Calculated properties

- AlCuIr2 in Fm-3m: MACE-MPA-0 (machine-learned potential) wavenumber of the lowest-lying optical phonon at the Brillouin zone centre (negative if imaginary) 128.7 1/cm
- CdGa2S3Se in P1: HSE06 wavenumber of the lowest-lying optical phonon at the Brillouin zone centre (negative if imaginary) 74.79 1/cm